Crystal & Space group & System & Method & Remark & Result \\
\hline
Au2InSn3 & P-6m2 & Al substituting for Sn (site 4 of 4), 1 in 18 & r2SCAN+D3(BJ)-ATM & doubtful & DOS within ~0.4 eV of E_F 0.432 states/eV per atom \\
SbBrCl3 & P1 & neutral Cl vacancy (site 4 of 6), 30-atom cell & rVV10 & - & total magnetic moment per cell 1 μB; largest on-site spin moment 0.149 μB \\
GaMnGe & P4/nmm & scandium incorporated on the germanium sublattice (Sc_Ge), substitution level 1/8 & r2SCAN+rVV10 & - & DOS within ~0.4 eV of E_F 0.486 states/eV per atom; spin polarization near E_F -21.85 %; total magnetic moment per cell 25.17 μB; largest on-site spin moment 3.427 μB \\
SnMgP & P4/nmm & (100) surface, 8.8 Å thick & DFT-r2SCAN & - & work function 3.60 eV \\
Lu2BiO2 & - & (101) film, about 7 Å thick (on the ordered crystal's own axes), with La for the outermost Lu & DFT-PBEsol & - & DOS within ~0.2 eV of E_F 0.250 states/eV per atom \\
Ni2AuGa & - & (100) film, about 9 Å thick (on the ordered crystal's own axes), with Co for the outermost Ni & DFT-r2SCAN & doubtful & work function 4.23 eV \\
FeMn2 & C2/m & (100) surface, 13.0 Å thick & DFT-PBEsol & doubtful & average nearest-neighbor distance ⟨d_NN⟩ 2.376 Å; geometric slab thickness excluding atomic radii 11.86 Å; minimum nearest-neighbour distance 2.356 Å \\
Zn5PdPt4 & P4/mmm & (110) surface, 6.0 Å thick & DFT-PBEsol & - & work function 4.84 eV \\
hcp Al & - & substitutional niobium atom (Nb_Al), doped with 5.56% niobium & PBEsol+DMFT & - & largest long-lived d-shell local moment in the paramagnetic state 0.057 μB; highest instantaneous on-site magnetic moment of the d electrons 1.752 μB \\
Al10MgO16 & R3m & hydrogen incorporated on the oxygen sublattice (H_O) (site 1 of 8), substitution level 1/16 & SCAN & - & computed width of the largest electronic gap close to E_F 3.130 eV; computed HOMO-LUMO energy gap ΔE_HL 1.052 eV \\
MnPbMg2O6 & R3 & - & PBEsol+SOC & - & largest on-site spin moment 2.682 μB; largest absolute orbital contribution to an atom's magnetic moment 0.027 μB \\
MnRbO4 & Pnma & (001) surface, 11.4 Å thick & DFT-r2SCAN & - & specific surface energy 0.14 J/m² \\
Ni3CoFe2 & P-3m1 & (10-10) surface, 6.4 Å thick & DFT-HSE06 & doubtful: it includes the strain energy of another functional's geometry & specific surface energy 1.62 J/m² \\
GaCu2Ca2 & C2/c & (010) surface, 11.1 Å thick & DFT-r2SCAN & - & specific surface energy 0.91 J/m² \\
ordered Cd0.75Hg0.25Se0.75S0.25 & Amm2 & - & DFT-r2SCAN & - & S-wave velocity of the polycrystalline material 1.598 km s⁻¹; Debye temperature (elastic) 176.2 K \\
MoIr5Al4 & P4/mmm & neutral Mo vacancy, 40-atom cell & OFR2 & - & DOS within ~0.4 eV of E_F 0.321 states/eV per atom \\
Ga4In2AsSb5 & P3m1 & - & DFT-r2SCAN & - & unit-cell parameter a 4.367 Å; unit-cell parameter c 21.71 Å \\
ordered Zn0.25Cd0.75Se & Amm2 & - & DFT-HSE06 & - & median optical transition energy 6.133 eV; enthalpy of mixing ΔH_mix from the P42/mnm end members ZnSe and CdSe 12.64 meV/atom \\
Na3POS3 & Cmc21 & - & sX-LDA & - & computed width of the largest electronic gap close to E_F 3.452 eV; computed HOMO-LUMO energy gap ΔE_HL 3.452 eV \\
MoAl & P4/nmm & - & PBEsol+DMFT & - & largest long-lived d-shell local moment in the paramagnetic state 0.073 μB; highest instantaneous on-site magnetic moment of the d electrons 1.738 μB; effective mass enhancement 1.084 \\
Y2AgNi3Ge4 & C222 & Al substituting for Ge (site 2 of 3), 1 in 12 & DFT (LDA) & doubtful: it includes the strain energy of another functional's geometry & substitution energy -0.13 eV \\
PtMo4Ta5 & P4/mmm & (110) surface, 9.1 Å thick & DFT-HSE06 & doubtful: it includes the strain energy of another functional's geometry & specific surface energy 2.79 J/m² \\
ordered Cd0.25Hg0.75Te & P-4m2 & neutral mercury vacancy (V_Hg) (site 2 of 2), 32-atom host supercell, chemical potentials taken from the elemental phases & r2SCAN+D4 & - & defect formation energy 1.60 eV \\
thortveitite-type Mn2P2O7 & - & bismuth incorporated on the manganese sublattice (Bi_Mn), substitution level 1/8 & DFT-r2SCAN & not the ground state & total magnetic moment per cell 36 μB; largest on-site spin moment 4.468 μB \\